Calculated properties

formula, space group, case, functional, remark, result
BiInSn4Ni6, Amm2, -, DFT (PBEsol), -, DOS near EF (about ±0.4 eV) 0.513 states/eV per atom
BaSrIn, F-43m, "(110) surface, 5.8 Å film", hybrid DFT (HSE06), -, computed band-gap energy 0.00 eV
Tl2RbClBr2, Cm, -, DFT (PBEsol), -, transverse elastic wave velocity in the polycrystal 1.164 km s⁻¹; elastic Debye temperature θD 118.5 K
SnPt2Y2 (100), P4/mbm, 11.4 Å film, DFT (r2SCAN), doubtful, DOS near EF (about ±0.2 eV) 0.444 states/eV per atom
MnCrVTi, F-43m, -, r²SCAN+rVV10, -, computed band-gap energy 0.00 eV
Rh6WMg, P4/mmm, "Ca replacing Mg, 1 in 4", hybrid DFT (HSE06), doubtful: it includes the strain energy of another functional's geometry, substitution energy 1.01 eV
TaNb2Mo3, P4/mmm, "(110) surface, 4.5 Å film", r²SCAN+SOC, doubtful: it includes the strain energy of another functional's geometry, specific surface energy 2.82 J/m2
AuBa2O2I (11-20), R-3m, 8.7 Å film, hybrid DFT (HSE06), -, specific surface energy 0.38 J/m2
Pb3S2Se (010), C2/c, 19.0 Å film, DFT (PBEsol), -, specific surface energy 0.45 J/m2
HfTaSnSe6, Cm, "sheet, 2 layers", rVV10, doubtful, work function 5.53 eV
Hf3Zr3AuSb2, P-62m, -, r²SCAN+SOC, -, DOS near EF (about ±0.2 eV) 0.542 states/eV per atom
BiZn3I3, Pm, -, DFT (PBEsol), -, volume per atom 34.5 Å^3/atom